Calculated properties

## Si vacancy with 4 extra H atoms near the SiO2/strained-Si0.75Ge0.25(001) interface, strained to Si, d_int = 3.5 Å (in Si0.75Ge0.25, from interface #1)
HSE06 results
remark: one site in one model; a nearby site is lower; a lower state of another sort isn't counted; includes a wider rearrangement of the stack; not checked against measurements
binding energy (positive if bound) relative to 4 separate atoms of interstitial H 8.3 Å into the Si0.75Ge0.25 (Fermi level at the VBM of Si0.75Ge0.25): 7.29 eV
binding energy (positive if bound) relative to 4 separate atoms of interstitial H 8.3 Å into the Si0.75Ge0.25 (Fermi level at mid-gap of Si0.75Ge0.25): 9.08 eV